Computed values

- HfSnGeSi₃N₈ [Pm]: PBE (remark: doubtful: the cell and its end members may not have kept one structure) alloy formation enthalpy from the Pm parent compounds Sn₂GeSi₃N₈ and Hf₂GeSi₃N₈ 3.155 meV per atom